- TiF4 adsorbed on Al-terminated γ-TiAl(110) precovered with 17.5 Al per nm², 1.37 nm² cell: rev-vdW-DF2 shortest bond from adsorbate Ti to surface Al 2.64 Å, shortest bond from adsorbate F to surface Al 1.84 Å, Ti-F bond length within the adsorbate 2.01 Å